First-principles data

Q: What does ωB97M-V/C-PCM//B3LYP-D4 give for the scission by aqueous OH⁻ of the Ti–N bond in a TiF₃-NH₂ cluster modeling the oxidized surface of titanium nitride (3 extra explicit H2O, [etchant] = 1 M, hydrolysis pathway) (remark: this method missed its lab check; the metal has fewer neighbors than in many solids, so may react far more easily than its film; the metal may hold too few waters; ωB97M-V's barriers on metals are below measured ones)?
A: The Gibbs energy barrier at 25 °C (largest rise from the reactants or any minimum reached first) is 22.6 kJ/mol and the log10 of the Eyring rate per bond in s⁻¹ (25 °C, 1 mol/L of etchant) is 8.8.

Q: What does r2SCAN give for an additional indium atom in the amorphous Ir₄₅Ta₅₅ matrix (inserted into the largest voids, then relaxed, average over sites) (remark: not checked against measurements; a learned potential made the glass)?
A: The solution energy (against bulk In) is 1.19 eV and the solution energy at the easiest hop's saddle (against bulk In) is 2.84 eV.

Q: What does rev-vdW-DF2 give for an ordered monolayer of the phosphonic acid C12H24F3O3P (R-PO(OH)2 → RPO3H* + ½ H2, R = 12,12,12-trifluorododecyl) on unmodified aluminum (111) (coverage 4.84 molecules nm⁻², 1 per surface cell) (remark: not checked against measurements)?
A: The work function of the uncoated surface is 4.32 eV.

Task: estimate the r2SCAN+rVV10 on rev-vdW-DF2 geometries result for an ordered monolayer of the carboxylic acid C12H22O2 (R-COOH → RCOO* + H*, R = undec-10-enyl, H* on a surface anion) on bare rutile SnO2(110) (remark: not checked against measurements; sensitive to the slab's thickness; a small difference, which magnifies errors; at one density or more, not every molecule is bonded to the surface; at one density or more, protons moved, so the layer isn't quite the equation's product).
Answer: reaction energy per added molecule (on going from 3.11 to 4.66 per nm², negative if favourable) -1.8 eV

Q: What does rev-vdW-DF2 with HSE06 band edges give for substitutional Sn on the Mg site in MgZnO₂ (magnesium zinc oxide) in Pmc2₁ (ordered alloy, elemental reference states for all atomic chemical potentials) (remark: an unsure finite-size correction; not checked against measurements)?
A: The formation energy with Fermi level in mid gap is 2.60 eV and the most stable charge with Fermi level in mid gap is 2 e.

Task: estimate the HSE06 result for Y on Hf's site next to Zr on Hf's site in HfO2 in Pca21 (charge +1, spin 1, about C1 symmetry, nucleus: O with 3 Hf at 2.13 to 2.27 Å and 1 O at 2.34 Å, with the most spin) (remark: the electron may be partly the host's own).
Answer: net p spin on the atom (in its PAW sphere) 0.495 electrons

Q: What does RPBE//r2SCAN+rVV10 give for the reaction O-H* + (O)2SiHCl* → (O)3SiH* + HCl (later ligand exchange; following O-H* + SiHCl3 → O-SiHCl2* + HCl and then O-H* + O-SiHCl2* → (O)2SiHCl* + HCl; the grafted Si is bonded to two O of the surface) on hydroxyl-terminated α-Al₂O₃(0001), 15.3 bridging OH per nm² (A = 1.37 nm² per surface cell) (remark: not checked against measurements)?
A: The reaction energy (to the separated products) is 0.40 eV.

Task: estimate the DD-RSH-CAM result for substitutional Au on the Al site in YAl₃N₄ (yttrium aluminum nitride) in Cm (ordered alloy, Wyckoff position 2a, coordinated by 4 N at an average distance of 1.96 Å) (remark: spin-orbit coupling matters here, and is left out; less sure for a partly filled d or f shell; a charge may not be stable).
Answer: transition level above valence band (-2/-4) 4.20 eV and transition level below conduction band (-2/-4) 0.06 eV

Q: What does r2SCAN give for an In atom (bonded to 5 O; to 6 O without the defect; 2.00 Å from the defect) at an O vacancy (charge 0; the missing O was bonded to 4 In; nearest metals In at 2.0 Å, In at 2.0 Å, In at 2.5 Å, In at 2.6 Å and In at 3.3 Å) in a-In-Zn-O (cation ratio In:Zn = 2:1) (remark: not checked against measurements; a learned potential made the glass; it may ionize in a larger cell; includes a lasting rearrangement of the glass; with the core hole its sign may differ)?
A: The initial-state In 1s binding-energy shift (relative to its element's mean in the defect-free film) is 0.14 eV and the initial-state In 1s binding-energy shift (relative to the same atom without the defect) is 0.81 eV.

Q: What does r2SCAN+rVV10 with HSE06 band edges give for the Fe interstitial in rhombohedral antimony(III) telluride (remark: an unsure finite-size correction; a lower state may be missing; spin-orbit coupling matters here, and is left out; less sure for a partly filled d or f shell; this method missed its lab check)?
A: The transition level above valence band (+1/0) is 0.36 eV and the transition level below conduction band (+1/0) is 0.08 eV.

Task: estimate the PBEsol on r2SCAN geometries result for an additional germanium atom in an a-C:H matrix with 36 atomic percent hydrogen (q = 0, cell-to-cell mean) (remark: not checked against measurements; the glass is a bond-switching model; charge or spin leaves the guest in some cells; an electronic state is unsure; a lower path may be missing; the glass settles at the lowest site, which raises the barrier).
Answer: barrier to migrate 10 Å from its lowest site 2.59 eV

Task: estimate the r2SCAN+rVV10 result for a surface Zn atom (bonded to 3 S, and to Cl of the adsorbate; level with the adsorbate-free surface's top heavy atom) beside reacted SiCl4 (split into Cl3Si (on S and Zn) and Cl (on Zn)) on bare zinc-blende ZnS(110) (adsorbate coverage of 0.82 per nm²) (remark: other products may be lower).
Answer: shortest bond length Zn-S 2.27 Å, longest bond length Zn-S 2.34 Å and bond length Zn-Cl (to the adsorbate) 2.54 Å